Computed values

Task: estimate the DFT-LDA result for Ba2CoPtN in P4/mmm (at 6 GPa).
Answer: density of states N(E) averaged over approximately E_F ± 0.4 eV 0.512 states/eV per atom and highest spin magnetic moment among all atomic sites 0.446 Bohr magnetons

Q: What does MS2 give for As2WTe3 in #164 (remark: doubtful: it includes the strain energy of another functional's geometry)?
A: The ΔE_f is 0.36 eV/atom.

Task: estimate the GGA-PBEsol result for Tl2Li2SiS6 in #9.
Answer: mean atomic volume 22.1 Å³ per atom

Q: What does GGA-PBEsol give for BaMoSbO6 in P312?
A: The mean atomic volume is 15.6 Å³ per atom.

Q: What does HSEsol give for HgAg2GeS2Se2 in #42?
A: The calculated energy band gap is 0.74 eV.

Task: estimate the HSE06 hybrid DFT result for CuFeAg2P2O8 in #81 (remark: doubtful: it relaxed to a cell whose proportions differ from the given one's by over 8%).
Answer: mean atomic volume 14.1 Å³ per atom

Task: estimate the DFT-LDA result for In2AuNi2Co in #115 (remark: not the ground state; doubtful: it includes the strain energy of another functional's geometry).
Answer: ΔE_f 0.08 eV/atom

Task: estimate the v2-sregTM result for MnNi3Y2Ge4 in #115 (remark: doubtful).
Answer: near-E_F spin polarization 7.75 %

Q: What does r2SCAN meta-GGA give for ordered Cd0.5Mg0.5S0.5Te0.5 in #119 (at 4 GPa)?
A: The change in cell volume is -5.441 %.

Task: estimate the PET-OMAD-S+D3(BJ) (machine-learned potential) result for H3Te2 in #1.
Answer: ΔE_f 0.21 eV/atom

Task: estimate the rev-vdW-DF2 result for GaS2 in #2.
Answer: compression modulus 23 GPa

Task: estimate the r2SCAN+D3(BJ) result for VWNb2S8 in #25 (remark: doubtful).
Answer: total magnetic moment per atom 0.20 Bohr magnetons per atom

Task: estimate the MACE-MPA-0 (machine-learned potential) result for PdMoTiSi3 in #38 (remark: without LO-TO splitting).
Answer: highest-frequency Γ mode without LO–TO splitting 307 cm-1

Q: What does SevenNet-0 (machine-learned potential) give for Nb6ZrC2N5 in #44?
A: The ΔE_f is -0.93 eV/atom.

Task: estimate the HSE06+D3(BJ) result for InGeS3 in C2/m (at 0.5 GPa).
Answer: calculated E_g^dir 1.774 eV

Task: estimate the GGA-PBEsol result for Rh2CrTe4 in #12 (-3% biaxial strain in (100), no Poisson relaxation).
Answer: density of states N(E) averaged over approximately E_F ± 0.2 eV 0.650 states/eV per atom, near-E_F spin polarization 5.51 %, highest spin magnetic moment among all atomic sites 2.191 Bohr magnetons, total energy per atom referenced to zero strain 20.76 meV per atom and mean biaxial stress (tension positive) -5.375 GPa

Q: What does r2SCAN meta-GGA give for GeSi5 in #21 (+1.5% biaxial strain parallel to (001))?
A: The hole conductivity effective mass (directional harmonic mean) is 0.208 m0, the total energy per atom referenced to zero strain is 4.927 meV per atom and the mean biaxial stress (tension positive) is 2.563 GPa.

Task: estimate the r2SCAN meta-GGA result for Sc2S2Te in #71 (+3% biaxial strain parallel to (001)).
Answer: mean atomic volume 26.2 Å³ per atom

Q: What does DFT-LDA give for a 2D sheet of Zr3TeSeS4 (remark: doubtful)?
A: The average electron effective mass is 0.39 m0.

Task: estimate the revM11 result for monoclinic Al2SrO4 (-1.5% biaxial strain parallel to (010)).
Answer: energy at which optical absorption first reaches 10 per micrometre 12.52 eV, R at 589 nm 3.582 %, index of refraction at 589 nm 1.467, imaginary refractive index (589 nm) 0.000, index of refraction at 193 nm 1.513 and imaginary refractive index (193 nm) 0.000
When unstrained Al2SrO4 (P21) is measured, the refractive index is 1.663 (at 589 nm, greatest principal value).

Q: What does HSE06 hybrid DFT give for SnTa2Te6 in #12?
A: The density of states N(E) averaged over approximately E_F ± 0.2 eV is 0.328 states/eV per atom.

Task: estimate the GGA-PBEsol result for VAu3 in Pm-3m (remark: without LO-TO splitting).
Answer: highest-frequency Γ mode without LO–TO splitting 174 cm-1

Task: estimate the r2SCAN+D3(BJ)-ATM result for VHfS4 in #164.
Answer: mean atomic volume 20.1 Å³ per atom

Task: estimate the MACE-MPA-0 (machine-learned potential) result for Al4Fe3Mn in #123.
Answer: C44 138.5 GPa, Poisson's ratio (Voigt–Reuss–Hill average) 0.241, isotropic aggregate V_P 6.602 km s⁻¹, S-wave velocity of the polycrystalline material 3.856 km s⁻¹ and θ_D from the mean sound velocity 555.5 K

Q: What does HSE06 hybrid DFT give for IrAg2BaF8 in #10 (+4.5% biaxial strain in (100), no Poisson relaxation)?
A: The highest spin magnetic moment among all atomic sites is 0.807 Bohr magnetons.

Task: estimate the GGA-PBEsol result for In2ZnS2TeSe in #1.
Answer: hole conductivity effective mass (directional harmonic mean) 0.229 m0 and median energy of optical transitions 4.489 eV

Q: What does PET-MAD-S 1.6 (machine-learned potential) give for Ga3B3N4P2 in #156 (remark: doubtful: it includes the strain energy of another functional's geometry)?
A: The ΔE_f is -0.30 eV/atom.

Q: What does OFR2 give for Al2STe2 in #44?
A: The hole conductivity effective mass (directional harmonic mean) is 0.571 m0.

Q: What does HSE06 hybrid DFT give for ordered In0.5Ga0.25Al0.25N in #38 (ε_[100] = -1%, uniaxial)?
A: The energy at which optical absorption first reaches 10 per micrometre is 3.579 eV, the R at 589 nm is 18.30 %, the index of refraction at 589 nm is 2.490, the imaginary refractive index (589 nm) is 0.102, the index of refraction at 193 nm is 2.682 and the imaginary refractive index (193 nm) is 0.779.

Q: What does HSE06 hybrid DFT give for Sc6AlGaO2 in Fmmm (-1% uniaxial strain along [010])?
A: The calculated energy band gap is 0.00 eV.

Task: estimate the r2SCAN meta-GGA result for Al3NiPt2 in #72.
Answer: R at 589 nm 65.14 %, index of refraction at 589 nm 2.681, imaginary refractive index (589 nm) 4.148, index of refraction at 193 nm 1.266 and imaginary refractive index (193 nm) 1.950

Task: estimate the MACE-MPA-0 (machine-learned potential) result for Zr2Ni12Si7 in P-3.
Answer: Hill-averaged shear modulus G_H 67.74 GPa, Hill-averaged Young's modulus 178.2 GPa, C11 251.3 GPa, C12 116.3 GPa, C13 128.4 GPa and C33 201.4 GPa